Computed values

crystal; symmetry; functional; remark; result
TcBaO₄Cl; C2/m; r2SCAN meta-GGA; -; electron band mass 5.80 m0
Zn₂PdLa₈; C2/m; r2SCAN meta-GGA; -; "number of 5d electrons per lanthanum atom in filled states 2.4; centre of gravity of the occupied La 5d states with respect to the Fermi energy -1.16 eV; number of 4f electrons per lanthanum atom in filled states 0.1; centre of gravity of the occupied La 4f states with respect to the Fermi energy -0.92 eV; number of 4d electrons per palladium atom in filled states 9.2; centre of gravity of the occupied Pd 4d states with respect to the Fermi energy -3.42 eV"
Sc4Pd2Ag; R-3m; r2SCAN meta-GGA; -; "11 component of the elastic stiffness tensor in Voigt notation 118 GPa; 12 component of the elastic stiffness tensor in Voigt notation 87.2 GPa; 13 component of the elastic stiffness tensor in Voigt notation 67.6 GPa; 33 component of the elastic stiffness tensor in Voigt notation 121 GPa; 44 component of the elastic stiffness tensor in Voigt notation 37.3 GPa; 14 component of the elastic stiffness tensor in Voigt notation 4.6 GPa"
RuZr₅; C2/m; r2SCAN meta-GGA; -; compression modulus 103 GPa
Ba2GaAmSe5; P-1; r²SCAN+rVV10; -; N(E_F) with SOC 0.26 per eV per atom
Rh₆Zr₂C; Fm-3m; r2SCAN meta-GGA; -; "NN Rh–C separation 2.03 Å; NN Zr–Rh separation 2.83 Å"
Ni2MnRhO6; R3; r²SCAN+U; -; net spin moment 0.60 Bohr magnetons per atom
In₄IrRhSc₂; Amm2; r2SCAN meta-GGA; -; ρ × λ (worst axis) 17.3 ×10⁻¹⁶ Ω m²
RhReHf₂; Fm-3m; r2SCAN meta-GGA; -; E_form -0.73 eV atom⁻¹
PdAu3In; Cmcm; r2SCAN meta-GGA; -; "ε_2 at 0.5 eV excluding the intraband (Drude) term 40; ε_2 at 0.75 eV excluding the intraband (Drude) term 24; ε_2 at 1 eV excluding the intraband (Drude) term 24; ε_2 at 1.25 eV excluding the intraband (Drude) term 24; ε_2 at 1.5 eV excluding the intraband (Drude) term 16; ε_2 at 2 eV excluding the intraband (Drude) term 8.8"
LaCu4Al; Cmmm; r2SCAN meta-GGA; -; "real part of the dielectric function at 633 nm -9.8; absorptive part ε_2 of the complex permittivity for 633 nm light 9.1"
NbO₂; C2; r2SCAN meta-GGA; -; "44 component of the elastic stiffness tensor in Voigt notation 48.7 GPa; 55 component of the elastic stiffness tensor in Voigt notation 83.4 GPa; 66 component of the elastic stiffness tensor in Voigt notation 54.5 GPa; 15 component of the elastic stiffness tensor in Voigt notation 12.6 GPa; 25 component of the elastic stiffness tensor in Voigt notation -23.2 GPa; 35 component of the elastic stiffness tensor in Voigt notation 31.9 GPa"
SnPd₂Li₃; Fddd; r2SCAN meta-GGA; -; "ε_2 at 3 eV excluding the intraband (Drude) term 7.5; ε_2 at 5 eV excluding the intraband (Drude) term 5.4"
BiInCa₂Sb; P2₁/m; r²SCAN+rVV10; -; "centre of gravity of the occupied Bi 6p states with respect to the Fermi energy -2.26 eV; number of 5s electrons per antimony atom in filled states 1.7; centre of gravity of the occupied Sb 5s states with respect to the Fermi energy -9.48 eV; number of 5p electrons per antimony atom in filled states 4.6; centre of gravity of the occupied Sb 5p states with respect to the Fermi energy -2.37 eV"
Al₂Pd₉Ta; P4/mmm; r2SCAN meta-GGA; -; "L* 84; CIELAB red-green coordinate a* -3; yellowness (b*) 3; chroma (C*_ab) 5"
Rh₆Ta₂B; Fm-3m; r2SCAN meta-GGA; metallic, and in good metals electrons carry most of the heat; "bulk-to-shear modulus ratio 2.39; v_l 5.71 km/s; shear sound velocity 2.96 km/s; average acoustic velocity 3.32 km/s; Debye temperature T_D 412 K; κ_L,min 1.1 W/m-K"